Simulation summary

| Compound | Case | Method | Remark | Result |
|---|---|---|---|---|
| amorphous SiO2 film surface with an areal OH density of 4.1/nm² | reaction [C6H5O]* + Ru(EtCp)2 → EtCp* + [C6H5O]Ru(EtCp) (Ru(EtCp)2 = bis(ethylcyclopentadienyl)ruthenium) at a full inhibitor layer of phenol (bound by phenol + OH* → C6H5O* + H2O; 4.1 per nm²), less one molecule per cell,, 1.45 nm² cell, gas at 10 Pa | transition-state theory on ωB97M-V//r2SCAN+rVV10 | not checked against measurements; from a constrained structure, not a true saddle; one patch of a glass that a learned potential made; the slab has a lower form; with estimated vibrations | Arrhenius activation energy of the reaction from the adsorbed state (250 °C) 4.75 eV; log10 of the rate constant of the reaction from the adsorbed state in s⁻¹ (250 °C) -34.7; log10 of the reaction probability per collision (250 °C) -43.6 |
| amorphous HfO2 film surface with an areal OH density of 6.7/nm² | reaction O-H* + ZrCp(NMe2)3 → O-Zr(C5H5)(NMe2)2* + HNMe2 (ZrCp(NMe2)3 = (cyclopentadienyl)tris(dimethylamido)zirconium) at a full inhibitor layer of butanethiol (bound by BuSH + OH* → C4H9S* + H2O; 3.3 per nm²), less one molecule per cell,, 1.19 nm² cell, gas at 10 Pa | transition-state theory on ωB97M-V//r2SCAN+rVV10 | not checked against measurements; an unconfirmed saddle; one patch of a glass that a learned potential made; with estimated vibrations | Arrhenius activation energy of the reaction from the adsorbed state (250 °C) 0.35 eV; log10 of the rate constant of the reaction from the adsorbed state in s⁻¹ (250 °C) 7.0; log10 of the reverse rate constant in s⁻¹ (250 °C) 5.2; log10 of the reaction probability per collision (250 °C) -2.2 |
| bare Ru(0001) surface | reaction Ru(acac)3 → C15H20O6Ru* + H* (by C-H scission; Ru(acac)3 = tris(acetylacetonato)ruthenium) at a full inhibitor layer of butanethiol (bound by BuSH → C4H9S* + ½ H2; 5.7 per nm²), less one molecule per cell,, 1.57 nm² cell, gas at 10 Pa | transition-state theory on optB88-vdW//r2SCAN+rVV10 | not checked against measurements; with estimated vibrations | Arrhenius activation energy of the reaction from the adsorbed state (250 °C) 1.55 eV; log10 of the rate constant of the reaction from the adsorbed state in s⁻¹ (250 °C) -5.9; log10 of the reaction probability per collision (250 °C) -13.7 |
| bare W(110) surface | reaction Hf(MeCp)2Me(OMe) → Hf(MeCp)2(OMe)* + Me* (Hf(MeCp)2Me(OMe) = methoxo(methyl)bis(methylcyclopentadienyl)hafnium) at a full inhibitor layer of aniline (bound by aniline → C6H6N* + ½ H2; 2.7 per nm²), less one molecule per cell,, 1.48 nm² cell, gas at 10 Pa | transition-state theory on r2SCAN+rVV10 | not checked against measurements; a lower path may exist; an unconfirmed saddle; with estimated vibrations | Arrhenius activation energy of the reaction from the adsorbed state (250 °C) 0.82 eV; log10 of the prefactor of the reaction from the adsorbed state in s⁻¹ (250 °C) 9.7; log10 of the rate constant of the reaction from the adsorbed state in s⁻¹ (250 °C) 1.8; log10 of the forward rate per site in s⁻¹, ignoring the reverse reaction (250 °C) -2.1 |
| bare TiN(100) | reaction [C3H3N2]* + Ru(EtCp)2 → EtCp* + [C3H3N2]Ru(EtCp)* (Ru(EtCp)2 = bis(ethylcyclopentadienyl)ruthenium) at a full inhibitor layer of imidazole (bound by imidazole → C3H3N2* + ½ H2; 3.9 per nm²), less one molecule per cell,, 1.78 nm² cell, gas at 10 Pa | transition-state theory on rev-vdW-DF2//r2SCAN+rVV10 | not checked against measurements; a lower path may exist; from a constrained structure, not a true saddle; the constraint may raise the top; with estimated vibrations | Arrhenius activation energy of the reaction from the adsorbed state (250 °C) 1.70 eV; log10 of the rate constant of the reaction from the adsorbed state in s⁻¹ (250 °C) -3.2; log10 of the reverse rate constant in s⁻¹ (250 °C) 9.1; log10 of the forward rate per site in s⁻¹, ignoring the reverse reaction (250 °C) -4.8 |
| bare Cu(111) surface | reaction Ru(tmm)(CO)3 → Ru(tmm)(CO)2* + CO* (Ru(tmm)(CO)3 = tricarbonyl(trimethylenemethane)ruthenium) at a full inhibitor layer of (dimethylamino)dimethyl(octyl)silane (bound by SiMe2(nOct)(NMe2) → SiC12H28N* + ½ H2; 1.3 per nm²), 1.48 nm² cell, gas at 10 Pa | transition-state theory on r2SCAN+rVV10 | not checked against measurements; from a constrained structure, not a true saddle; the inhibitors move aside, over an unknown barrier; the top may be a constrained point on the way into the layer; with estimated vibrations | Arrhenius activation energy of the reaction from the adsorbed state (250 °C) 0.96 eV; log10 of the prefactor of the reaction from the adsorbed state in s⁻¹ (250 °C) 12.1; log10 of the rate constant of the reaction from the adsorbed state in s⁻¹ (250 °C) 2.8; log10 of the reverse rate constant in s⁻¹ (250 °C) -0.5; log10 of the forward rate per site in s⁻¹, ignoring the reverse reaction (250 °C) -6.0 |
| AlN(0001), with NH2 on three in four of the top Al atoms and NH3 on the rest, carrying the product of N-H* + MoO2(acac)2 → N-MoO(OH)(acac)2* | reaction MoO(OH)(acac)2* + H2 → MoHO(OH)(acac)* + Hacac, 1.00 nm² cell, gas at 10 Pa | transition-state theory on HSE06-D3(BJ)//r2SCAN+rVV10 | not checked against measurements; an unconfirmed saddle; the adsorbed and transition states count from slightly different forms of the surface; the polar slab has an unscreened field; the precursor's own reaction is doubtful; the saddle covers only part of the step; with estimated vibrations | Arrhenius activation energy of the reaction from the adsorbed state (250 °C) 0.98 eV; log10 of the rate constant of the reaction from the adsorbed state in s⁻¹ (250 °C) 2.8 |
| a-Si3N4 with 4.3 F/nm² and 4.3 NH/nm² | reaction N-H* + Ru(EtCp)2 → N-Ru(EtCp)* + EtCpH (Ru(EtCp)2 = bis(ethylcyclopentadienyl)ruthenium), 1.16 nm² cell, gas at 10 Pa | transition-state theory on HSE06-D3(BJ)//r2SCAN+rVV10 | r2SCAN+rVV10 missed its lab check on sticking probabilities; crowded by its periodic images; its edge-sharing tetrahedra may be unusually reactive; one patch of a glass that a learned potential made; the slab has a lower form | Arrhenius activation energy of the reaction from the adsorbed state (250 °C) 2.57 eV; log10 of the rate constant of the reaction from the adsorbed state in s⁻¹ (250 °C) -11.9; log10 of the forward rate per site in s⁻¹, ignoring the reverse reaction (250 °C) -16.5 |